First-principles data

compound & space group & theory & electron effective mass [m_e] \\
\hline
Cu2MgO4 & I41/amd & DFT (r2SCAN) & 1.50 \\
C2H5N9O & #14 & r2SCAN+rVV10 & 9.20 \\
Ga5P3Se2S & #25 & DFT (r2SCAN) & 0.25 \\
NaTl2AlF6 & #166 & DFT (r2SCAN) & 1.20 \\
BaAg2SiS4 & #23 & DFT (r2SCAN) & 0.30 \\
wurtzite BeSe & P63mc & DFT (r2SCAN) & 0.40 \\
K2PmHoTe4 & #10 & r2SCAN+rVV10 & 0.51 \\
Ca2NiAsO6 & #11 & r2SCAN+U & 3.80 \\
YZnPS & #166 & r2SCAN+rVV10 & 0.38 \\
TlCuVCl5 & #15 & r2SCAN+U+rVV10 & 3.50 \\
Rb6H5I & #12 & r2SCAN+rVV10 & 1.60 \\
Ca3NCl3 & P21/m & DFT (r2SCAN) & 0.74 \\
(NH4)2H2P2O6 & #56 & r2SCAN+rVV10 & 0.97 \\
LaCrMoO6 & #163 & r2SCAN+U & 2.60 \\
orthorhombic Ga2Se3 & - & r2SCAN+rVV10 & 0.17 \\
CsYMnCl6 & #149 & r2SCAN+U+rVV10 & 5.80 \\
Rb2Hf6O13 & #12 & DFT (r2SCAN) & 0.64 \\
KTaP2O6(P2O7) & #19 & DFT (r2SCAN) & 9.20 \\
Sm(OH)2Br & P21/m & r2SCAN+rVV10 & 0.90 \\
NaTl3Mn2Cl8 & P-3m1 & r2SCAN+U+rVV10 & 1.20 \\
MnGa2S4 & I-4 & DFT (r2SCAN) & 2.80 \\
Cs2AgBr2F2 & Cmce & r2SCAN+rVV10 & 7.00 \\
Pb4AtBr7 & #156 & r2SCAN+rVV10 & 0.53 \\
LiInSnCl6 & P-31c & r2SCAN+rVV10 & 1.10 \\